Simulation summary

We ran DFT-r2SCAN on fcc Ir Σ3(111)[1-10] symmetrical tilt grain boundary with Sn solute (most stable site, one solute atom per 0.77 nm²) and found that its shortest Sn-Ir distance from the solute is 2.76 Å, its Bader charge of the Sn solute is 1.18 e and its Voronoi volume of the Sn solute is 14.9 Å³.